Computed values

We ran HSE06 on In on Ga's site in α-Ga2O3 (R-3c) (neutral) and found that its In self-force constant along the softest principal axis is 17.8 eV/Å², its intermediate principal value of the onsite force-constant tensor Φ$_{ii}$ of the indium atom is 24.8 eV/Å² and its on-site spring constant k$_{max}$ of indium in the direction of greatest stiffness is 24.8 eV/Å². We ran r2SCAN on In on C's site in C (Fd-3m) (charge -1) and found that its isotropic on-site force constant of In is 47.5 eV/Å². When an In-on-C substitution in 4H-silicon carbide (4H polytype, hexagonal (h) C site, charge +1, 2 unpaired electrons) is calculated with r2SCAN, the In self-force constant along the softest principal axis is 16.7 eV/Å², the intermediate principal value of the onsite force-constant tensor Φ$_{ii}$ of the indium atom is 16.7 eV/Å² and the on-site spring constant k$_{max}$ of indium in the direction of greatest stiffness is 24.4 eV/Å². When an In-on-Be substitution in α-beryllium oxide (charge +1) is calculated with r2SCAN, the In self-force constant along the softest principal axis is 28.3 eV/Å², the intermediate principal value of the onsite force-constant tensor Φ$_{ii}$ of the indium atom is 30.7 eV/Å² and the on-site spring constant k$_{max}$ of indium in the direction of greatest stiffness is 30.7 eV/Å². We ran PBEsol on indium arsenide (remark: the host's gap nearly or wholly closes in this functional) and found that its isotropic on-site force constant of In is 7.9 eV/Å².